Mo(110) (clean) vs. a-SiO2 (4.1 OH nm⁻²), initial uptake of Mo(CO)6 after the inhibitor 1,3-dimethylimidazol-2-ylidene (100 Pa; a layer with a one-molecule gap in each cell wherever it stays, which leaves SiO2 with none), precursor at 10 Pa
functional: transition-state theory on r²SCAN+rVV10 (no better than guessing on published processes)
remark: this method missed its lab check on sticking probabilities; first steps on ideal surfaces, not a film's selectivity; one patch of a glass that a learned potential made; the slab has a lower form; this approach missed its lab check on selectivity; uptake on Mo(110) is rough; uptake on SiO2 may be too high
decadic logarithm of the uptake rate ratio r(Mo(110))/r(SiO2) at 150 °C: 9.9
decadic logarithm of the uptake rate ratio r(Mo(110))/r(SiO2) at 250 °C: 8.8
decadic logarithm of the uptake rate ratio r(Mo(110))/r(SiO2) at 350 °C: 8.1